{"formula": "CH3CH2O on CO-precovered Mo(110) (10.7 CO/nm²)", "case": "1.12 nm² cell", "xc": "optB88-vdW//rev-vdW-DF2", "remark": "the same calculation in rev-vdW-DF2 missed its lab check on clean surfaces", "E_form (ref. CH4(g), H2O(g), H2(g)) [eV]": 0.63, "change in adsorption energy relative to the clean surface (positive = weaker binding) [eV]": 0.90}
{"formula": "TiN(001)/a-SiO2/TiN(001) stack with 1.7 extra O atoms per nm²", "case": "Ti atom (bonded to 5 N at 2.05 to 2.19 Å and 1 O at 2.17 Å; bonded to the added O; 4.2 Å into the electrode from the electrode's outer plane) at O on N's site (4.2 Å into the electrode from the electrode's outer plane) in a stack", "xc": "PBEsol ΔSCF on r2SCAN geometries", "remark": "atoms' shifts narrowly missed their lab check; one small model of the interface", "Ti 2p3/2 CEBE (zero at EF, scale calibrated to one measured line) [eV]": 455.44, "Ti 2p XPS peak shift on the binding-energy scale, measured from the mean position inside the defect-free electrode [eV]": -0.11, "initial-state part of ΔEB(Ti 2p) w.r.t. the mean EB of interior electrode sites with the defect absent [eV]": -0.03, "screening term of ΔBE(Ti 2p) vs. avg. BE inside the electrode without the defect [eV]": -0.08}